Computed values

Calculations on V_Si close to the interface between nitrided SiO2 and the polar faces of 4H-SiC (6.4 Å into the 4H-SiC from interface 2, the C face, (000-1), of 4H-SiC against nitrided SiO2, at a site bonded to 4 C) with DFT-HSE06 (remark: one site in one model) yield a net spin magnetic moment in charge state -2 of 2 Bohr magnetons, a d(C–C), shortest across the vacancy in the -2 charge state of 3.33 Å and a maximum on-site spin moment from Hirshfeld partitioning, on C, charge state -2 of 0.54 Bohr magnetons.